compound	symmetry	case	theory	remark	ΔE_sub [eV]
monoclinic Pt₃Si	-	indium replacing silicon (InSi), 1-in-8 replacement	PET-OMAD-S (machine-learned potential)	-	1.32
Sb₄Te₃	C2/m, no. 12	lead replacing antimony (PbSb) (site 4 of 4), 1-in-24 replacement	r²SCAN+D3(BJ)	-	-0.65
SnTi₂	P6₃/mmc, no. 194	lithium replacing tin (LiSn), 1-in-12 replacement	r²SCAN	doubtful	2.20
Zn₇Se₂Te₅	Cm, no. 8	bromine replacing tellurium (BrTe) (site 5 of 5), 1-in-15 replacement	PET-MAD-S 1.6 (machine-learned potential)	-	0.07
YPtP	P-6m2	Sc substituting for Y, 1 in 12	rMS-RPBEl	-	0.59
RhNbAs₂	Pnma, no. 62	nickel replacing rhodium (NiRh), 1-in-8 replacement	r²SCAN	-	0.37
pyrite-type PbO2	Pa-3	Ni substituting for Pb, 1 in 8	r²SCAN+rVV10	-	1.95
Cu₂Ag₅	R-3m, no. 166	indium replacing silver (InAg) (site 1 of 3), 1-in-20 replacement	GAM	doubtful	-0.26
MgCd5Se4Te2	P3m1	P substituting for Se (site 3 of 4), 1 in 12	HSE06	doubtful: it includes the strain energy of another functional's geometry	2.54
Sn₂Ag₅	P-1, no. 2	zinc replacing silver (ZnAg) (next to 8 Ag and 4 Sn), 1-in-20 replacement	WC	doubtful: it includes the strain energy of another functional's geometry	0.12
Ti₃La₄O₁₂	R-3, no. 148	palladium replacing titanium (PdTi) (site 1 of 2), 1-in-6 replacement	PET-OMat-S (machine-learned potential)	-	8.22
GaTi₂N	P6₃/mmc, no. 194	niobium replacing titanium (NbTi), 1-in-16 replacement	MACE-MPA-0 (machine-learned potential)	-	1.06
ordered Hf₀.₅Zr₁.₅C	P-3m1, no. 164	silicon replacing carbon (SiC) (next to 6 Zr), 1-in-12 replacement	PET-OMAD-S (machine-learned potential)	-	1.85
Al₃Ga₃B₂P₈	R3m, no. 160	arsenic replacing phosphorus (AsP) (site 1 of 8), 1-in-24 replacement	HSE06	doubtful: it includes the strain energy of another functional's geometry	0.01
beta-TiAl₂O₅	-	palladium replacing titanium (PdTi), 1-in-6 replacement	LDA	doubtful: it includes the strain energy of another functional's geometry	9.11
AlBa₃O₅	I4/mcm, no. 140	lead replacing aluminum (PbAl), 1-in-8 replacement	vdW-DF-cx	doubtful: it includes the strain energy of another functional's geometry	5.47